According to r²SCAN+rVV10, BaSr$_{3}$Zr$_{4}$O$_{12}$ (I4mm, tetragonal) has a ρ$_{calc}$ of 5.62 g/cm³, a decomposition energy (negative if stable) of 27 meV atom⁻¹ and an E$_{coh}$ of 6.94 eV per atom.
At the r²SCAN+U level, LiVSi2O6 (C2/c) shows a G of 73 GPa and a Young modulus of 185 GPa.
According to r2SCAN meta-GGA, interstitial carbon (C$_{\mathrm{i}}$) in Ti$_{2}$ZnN (Cmcm, orthorhombic) has an interstitial carbon binding energy of 0.40 eV, a lattice volume expansion due to a single carbon interstitial of 3.6 Å3 and a total magnetic moment of the cell with one extra C atom relative to the pristine cell of 0.00 Bohr magnetons.
At the r2SCAN meta-GGA level, Cs$_{5}$AuBi$_{2}$ (R-3m, rhombohedral) shows a theoretical bandgap of 0.84 eV.
According to r2SCAN meta-GGA, Cd$_{2}$SeS (I-42d, tetragonal) has a ρ$_{calc}$ of 5.16 g/cm³, a decomposition energy (negative if stable) of 4 meV atom⁻¹ and an E$_{coh}$ of 2.68 eV per atom.
At the r²SCAN+rVV10 level, Sr$_{2}$Ga (Pnma, orthorhombic) shows a highest magnetic moment on any atom of 0.08 Bohr magnetons, a volume magnetization μ$_{0M}$ of 0.00 T and an abs((N_↑ − N_↓)/(N_↑ + N_↓)) at E$_{F}$ of 0.00 %.
At the an optimally tuned hybrid (PBE-based, with a spin-orbit correction) level, 3R-MoS2 (R3m) shows an offset of the lowest direct gap above the band gap, calculated with the optimally tuned hybrid of 0.64 eV.
At the r2SCAN meta-GGA level, a neutral Y vacancy in YScIr3Al (R3m) (Y-rich) shows an E$_{form}$ of 3.22 eV.
According to r²SCAN+rVV10, a (221)-oriented surface of perovskite-type CeRh$_{3}$B has a surface energy γ of 2.31 J/m^2.
At the r2SCAN meta-GGA level, UPtGa$_{5}$ (P4/mmm, tetragonal) shows an energy cost of the most favourable interchange of two atoms of different species of 1.84 eV.
According to HSE06 hybrid DFT, Mg7SiN6 (Ibam) has a theoretical bandgap of 2.80 eV.
At the r2SCAN meta-GGA level, CaRhH$_{2}$ (P4/mmm, tetragonal) shows a cell volume per atom of 11.4 Å³/atom.
At the r²SCAN+rVV10 level, a (110)-oriented surface of Al$_{4}$SnBi$_{2}$Te (I-42m, tetragonal) shows a surface energy γ of 0.63 J/m^2.
According to r2SCAN meta-GGA, a (10-11)-oriented surface of strontium magnesium tantalate (P-3m1, trigonal) has a surface energy γ of 1.34 J/m^2.
According to r2SCAN meta-GGA, β-lithium beryllium silicate has a ρ$_{calc}$ of 2.72 g/cm³, a decomposition energy (negative if stable) of -36 meV atom⁻¹ and an E$_{coh}$ of 5.70 eV per atom. As measured, it has a density of 2.69 g/cm³ (liberite, measured specific gravity).
At the HSE06 hybrid DFT level, Sr$_{4}$CaO$_{5}$ (R-3m, rhombohedral) shows a theoretical E$_{g}$^dir of 4.98 eV.